tetragonal Mg₃Pd₄In [I4/mmm] by DFT-r2SCAN => bulk modulus 112 GPa
tetragonal Cr₃PtN [P4̄m2] by DFT-r2SCAN => bulk modulus 166 GPa
rhombohedral MgNiO₃ [R3̄] by r2SCAN+U => bulk modulus 187 GPa
tetragonal Y₂PtN₂ [I4/mmm] by DFT-r2SCAN => bulk modulus 164 GPa
monoclinic Pd₂Cu₄Au₃ [C2/m] by DFT-r2SCAN => bulk modulus 164 GPa
trigonal SrSnVF₆ [P3̄1c] by r2SCAN+U => bulk modulus 49 GPa
hexagonal Y₃PdCu₂Al₃ [P6̄2m] by DFT-r2SCAN => bulk modulus 90 GPa
Ba4TeS3 [Cmmm] by r2SCAN+rVV10 => bulk modulus 42 GPa
tetragonal Zr₂TiNi [P4mm] by DFT-r2SCAN => bulk modulus 118 GPa
hexagonal ordered Ba₀.₅Sr₀.₅Ni₂Si [P6̄m2] by DFT-r2SCAN => bulk modulus 84 GPa
monoclinic La₂C₂Cl [C2/c] by DFT-r2SCAN => bulk modulus 57 GPa
trigonal LaFeIrO₆ [P312] by r2SCAN+U => bulk modulus 139 GPa
tetragonal Y₂AuZn₃Ga₄ [P4̄m2] by DFT-r2SCAN => bulk modulus 92 GPa
orthorhombic ZnV₃O₇ [Pnma] by r2SCAN+U => bulk modulus 81 GPa
ZrAu4 [I4/m] by DFT-r2SCAN => bulk modulus 157 GPa
cubic Dy₄MgRh [F4̄3m] by DFT-r2SCAN => bulk modulus 57 GPa